Task: estimate the DFT (r2SCAN) result for LaMnNO in R3̄m.
Answer: volume 15 Å^3/atom

Task: estimate the r²SCAN+rVV10 result for Cl₆LuY in P6̄.
Answer: volume 23 Å^3/atom

Task: estimate the r²SCAN+rVV10 result for BaBr₆Ca₂ in C2/c.
Answer: enthalpy of formation -2.4 eV/atom

Task: estimate the r²SCAN+U+rVV10 result for MnTaF8 in C2.
Answer: volume 13 Å^3/atom